At the r2SCAN level, one N atom replacing one O atom in amorphous Ga-Zn oxide (Ga:Zn atomic ratio 2:1) (Q = 0, N coordination: 3 × Ga at 1.92, 1.93, 1.95 Å) (remark: a learned potential made the glass) shows a Bader charge of that N of -1.17 e. According to LAK on r²SCAN geometries, an In atom (bonded to 6 O; 2.69 Å from the defect) at interstitial H (charge -1; as a hydroxyl; nearest metals In at 2.7 Å, In at 2.7 Å, Ga at 2.9 Å, In at 3.0 Å and In at 3.0 Å) in amorphous In-Ga oxide (In:Ga = 1:1) (remark: such values missed their lab check, which had only other elements; a learned potential made the glass; metals trap two of the electrons, and in HSE06 such forms are almost never as stable as charge +1) has a quadrupole coupling C_Q of ¹¹⁵In of -133 MHz. At the r²SCAN+rVV10//rev-vdW-DF2 level, Al(acac)I adsorbed on Al/Rh-terminated RhAl(110) (acac: acetylacetonate) (remark: the same calculation in rev-vdW-DF2 missed its lab check; a pose with a barely broken bond is lower; some starts fell apart, so it may be short-lived) shows a formation energy (against Al(s), CH4(g), H2O(g), HI(g) and H2(g)) of 0.62 eV. At the rev-vdW-DF2 level, WBr5/W(110) (remark: this method missed its lab check on binding energies; some starts fell apart, so it may be short-lived) shows a harmonic free energy of adsorption at 10 Pa (200 °C) of -4.69 eV, a harmonic free energy of adsorption at 10 Pa (300 °C) of -4.40 eV and a harmonic free energy of adsorption at 10 Pa (400 °C) of -4.12 eV. According to scalar-relativistic MP2, an isolated neutral Lu–Ir atom pair (pair energy minus the sum of the isolated-atom energies, lowest state found) (remark: not checked against measurements; lacks spin-orbit coupling, which matters here; less sure, as one determinant describes the pair poorly) has an interaction energy (1.2 Å apart) of 92.83 eV, an interaction energy (1.3 Å apart) of 54.02 eV and an interaction energy (1.4 Å apart) of 30.11 eV. At the HSE06 (partly with r²SCAN force constants) + T-matrix and Boltzmann transport level, substitutional Be on the C site (Be_C) in 4H-silicon carbide (polytype 4H, cubic (k) C site, charge state -2, direction-averaged, carrier scattering of phonons omitted) (remark: the same calculation in r2SCAN missed its lab check on dopants that give free carriers; the defect's scattering is probably a little low; the change in the bonds probably reaches beyond the atoms calculated) shows a threshold defect concentration (lowering the lattice thermal conductivity at 300 K by 10%) of 1.1e+19 cm⁻³ and a threshold defect concentration (lowering the lattice thermal conductivity at 300 K by 50%) of 2e+20 cm⁻³. At the rev-vdW-DF2 level, WF6 adsorbed on bare Ru(0001) (coverage 0.99 per nm², intact) (remark: the same calculation in r2SCAN+rVV10 missed its lab check) shows an adsorption energy (negative if bound) of -0.68 eV. At the B2GP-PLYP-D3(BJ)//ωB97X-D3(BJ) level, the gas-phase DI process e⁻ + Sn(SiH3)2 → 2e⁻ + Sn(SiH3)⁺ + SiH3 (remark: not checked against measurements) shows a thermochemical threshold energy at 0 K of 9.33 eV. At the rev-vdW-DF2 level, the sublimation 1/2 Ga2(C5H9O2)2(Et)4(s) → GaC9H19O2(g) (C5H9O2 has SMILES [O-]CC1CCCO1) (molecular solid, P21/c, 4 f.u. per primitive cell, assumed isostructural with the aluminum analogue) (remark: this method missed its lab check on differences between like compounds; this functional's sublimation energies depend on the pseudopotentials) shows a static sublimation energy (no vibrations) of 130.0 kJ/mol and a sublimation enthalpy at 298 K (estimated as the static energy minus 2RT) of 125.0 kJ/mol. According to HSE06 on r²SCAN geometries, LiTaO3 [R3c] (LiNbO3-type structure, in uniaxial strain normal to (0001), lateral lattice held) (remark: past the first instability in r2SCAN; on a coarse k-mesh that may miss the band edges) has a band gap (at r2SCAN's highest stress) of 5.54 eV. According to LAK on r²SCAN geometries, a Ga atom (bonded to 5 O; to 4 O without the defect; 2.99 Å from the defect) at interstitial H (charge -1; as a hydroxyl; nearest metals Ga at 2.3 Å, Zn at 2.3 Å, In at 2.6 Å, Ga at 2.8 Å and Ga at 3.0 Å) in amorphous In-Ga-Zn-O (In:Ga:Zn = 1:2:1) (remark: such values missed their lab check; a learned potential made the glass; it may ionize in a larger cell; metals trap two of the electrons, and in HSE06 such forms are almost never as stable as charge +1; the sign means little, as η is near 1) has a quadrupole coupling C_Q of ⁷¹Ga of -10.4 MHz. At the LC-ωPBE-D3(BJ)/SMD//B3LYP-D4 level, Si–Si bond breaking by HF attack on Si(SiH3)2(OH)-SiH3 in water (cluster model for Si) (explicit solvation by 6 further H2O, 1 mol dm⁻³ etchant, associative mechanism as an alternative to the lowest route found) (remark: this method missed its lab check) shows a Gibbs energy barrier at 25 °C (largest rise from the reactants or any minimum reached first) of 117.6 kJ/mol.